Simulation summary

| Crystal | Space group | Case | Theory | Remark | Calculated band gap [eV] | expt. |
|---|---|---|---|---|---|---|
| SiAs4Se8 | C2 | - | HSE06+D3 | - | 1.65 | - |
| cubic Zr3Zn3N | Fd-3m | - | r²SCAN+rVV10 | - | 0.00 | - |
| orthorhombic RbErHgTe3 | Cmcm | - | HSE06 | 4f levels left out | 1.63 | - |
| orthorhombic Nb3Mo2O12 | Pbcn | - | r²SCAN | - | 0.00 | - |
| monoclinic SiTeS | P21/c | - | r²SCAN+D4 | - | 2.21 | - |
| chalcopyrite silver aluminum telluride | - | - | DD-r²SCANH with spin-orbit coupling | - | 2.24 | band gap = 2.27 eV (chalcopyrite, 300 K) |
| orthorhombic potassium superoxide (KO2) | Immm | - | r²SCAN | - | 0.05 | - |
| rhombohedral PmAg3Te3 | R-3 | - | HSE06 | 4f levels left out | 1.75 | - |
| cubic Cs2HgTe | Fm-3m | - | HSE06 | - | 2.44 | - |
| orthorhombic La3InTe6 | Cmc21 | - | HSE06 | - | 1.58 | - |
| monoclinic Sr2Sc2O5 | C2/m | - | HSE06 | - | 5.16 | - |
| Mg8In7SbSe16S4 | P3m1 | start: HSE06 | GW (G0W0@HSE06) | - | 1.39 | - |
| orthorhombic SrAu2In2 | Pnma | - | HSE06 | - | 0.00 | - |
| Y7ZrSi8O28 | P1 | - | HSE06 | - | 1.79 | - |
| rhombohedral MgHf(SO4)3 | R3c | - | HSE06 | - | 6.73 | - |
| orthorhombic ZrSnO4 | Cmmm | - | HSE06 | - | 3.96 | - |